- Ni6Ir intermetallic (I4/mmm, #139): r²SCAN crystallographic density D_x 11.50 g/cm³, formation energy with respect to competing phases 53 meV per atom, energy of cohesion 4.96 eV per atom, total density of states (TDOS) at E_F 1.26 per eV per atom